Simulation summary

Crystal, System, Method, Density of states within about 0.2 eV of the Fermi level [states/eV per atom]
LaY4Al2, "(11-20) thin film, about 8 Å thick (on the ordered crystal's own axes), with Cd for the outermost Al", DFT (r2SCAN), 1.117